r2SCAN+rVV10 gives Hf2SbSe2 (R-3m) a CIELAB lightness L* of 65, an a* coordinate in CIELAB color space of -1, a b* (CIELAB color) of -4 and a CIE 1976 a,b chroma of 4. r²SCAN predicts that Al2Au4TiSc (P4/mmm, #123) has a CIELAB lightness L* of 76, an a* coordinate in CIELAB color space of 0.00, a b* (CIELAB color) of -1 and a CIE 1976 a,b chroma of 1. r²SCAN gives Zn2PtPd (Fm-3m, #225) a CIELAB lightness L* of 77, an a* coordinate in CIELAB color space of 4, a b* (CIELAB color) of 1 and a CIE 1976 a,b chroma of 4. r²SCAN gives GaAuCa (P-6m2, #187) a CIELAB lightness L* of 81, an a* coordinate in CIELAB color space of 14, a b* (CIELAB color) of 3 and a CIE 1976 a,b chroma of 14. r²SCAN predicts that Ir2NbHfLa (I-4m2, #119) has a CIELAB lightness L* of 77, an a* coordinate in CIELAB color space of -2, a b* (CIELAB color) of 9 and a CIE 1976 a,b chroma of 9. r²SCAN gives Al5FeTi (P4/mmm, #123) a CIELAB lightness L* of 74, an a* coordinate in CIELAB color space of 4, a b* (CIELAB color) of 3 and a CIE 1976 a,b chroma of 5. r²SCAN gives Dy2Ni2In (Cmmm) a CIELAB lightness L* of 78, an a* coordinate in CIELAB color space of 3, a b* (CIELAB color) of 4 and a CIE 1976 a,b chroma of 5. r²SCAN gives Al6Ga12Pd (R-3, #148) a CIELAB lightness L* of 91, an a* coordinate in CIELAB color space of 0.00, a b* (CIELAB color) of 1 and a CIE 1976 a,b chroma of 1. r²SCAN predicts that Sn2Ca6ON (Fm-3m, #225) has a CIELAB lightness L* of 60, an a* coordinate in CIELAB color space of -3, a b* (CIELAB color) of -3 and a CIE 1976 a,b chroma of 4. r²SCAN gives BiZr6Mg (Amm2, #38) a CIELAB lightness L* of 80, an a* coordinate in CIELAB color space of 0.00, a b* (CIELAB color) of 1 and a CIE 1976 a,b chroma of 1. r²SCAN gives Al11RuLa (C2/m, #12) a CIELAB lightness L* of 87, an a* coordinate in CIELAB color space of 1, a b* (CIELAB color) of 3 and a CIE 1976 a,b chroma of 3. r²SCAN gives PtZr (Pm-3m, #221) a CIELAB lightness L* of 83, an a* coordinate in CIELAB color space of -5, a b* (CIELAB color) of 45 and a CIE 1976 a,b chroma of 45. r²SCAN gives La3Ba2Si7 (P-62m, #189) a CIELAB lightness L* of 75, an a* coordinate in CIELAB color space of -1, a b* (CIELAB color) of 6 and a CIE 1976 a,b chroma of 6. r²SCAN gives In2AgMg4Ba (R-3m, #166) a CIELAB lightness L* of 88, an a* coordinate in CIELAB color space of -3, a b* (CIELAB color) of -1 and a CIE 1976 a,b chroma of 3. r²SCAN gives InNi2La (Pmma, #51) a CIELAB lightness L* of 79, an a* coordinate in CIELAB color space of -2, a b* (CIELAB color) of 1 and a CIE 1976 a,b chroma of 3. r²SCAN gives Au5In (R32) a CIELAB lightness L* of 90, an a* coordinate in CIELAB color space of 2, a b* (CIELAB color) of 18 and a CIE 1976 a,b chroma of 18. r²SCAN gives SrMgAgGe2 (I-4m2) a CIELAB lightness L* of 72, an a* coordinate in CIELAB color space of -2, a b* (CIELAB color) of -1 and a CIE 1976 a,b chroma of 2. r²SCAN predicts that Pd5TaAs (P4/mmm, #123) has a CIELAB lightness L* of 80, an a* coordinate in CIELAB color space of 3, a b* (CIELAB color) of 1 and a CIE 1976 a,b chroma of 3. r²SCAN predicts that AgCaP (P-62m, #189) has a CIELAB lightness L* of 68, an a* coordinate in CIELAB color space of 1, a b* (CIELAB color) of -8 and a CIE 1976 a,b chroma of 8. r²SCAN gives Ga2Sr2Ge (C2/m, #12) a CIELAB lightness L* of 74, an a* coordinate in CIELAB color space of -2, a b* (CIELAB color) of 3 and a CIE 1976 a,b chroma of 3. r2SCAN+rVV10 predicts that BiSnLa2 (Cmcm, #63) has a CIELAB lightness L* of 71, an a* coordinate in CIELAB color space of 1, a b* (CIELAB color) of 0.00 and a CIE 1976 a,b chroma of 1. r²SCAN gives GaZnRh4Fe2 (P4/mmm, #123) a CIELAB lightness L* of 81, an a* coordinate in CIELAB color space of 0.00, a b* (CIELAB color) of -2 and a CIE 1976 a,b chroma of 2. r²SCAN gives Zn17ZrHf (R3m, #160) a CIELAB lightness L* of 80, an a* coordinate in CIELAB color space of 1, a b* (CIELAB color) of 0.00 and a CIE 1976 a,b chroma of 1. r²SCAN gives Hf6C2ON3 (C2/m) a CIELAB lightness L* of 89, an a* coordinate in CIELAB color space of -4, a b* (CIELAB color) of 18 and a CIE 1976 a,b chroma of 19.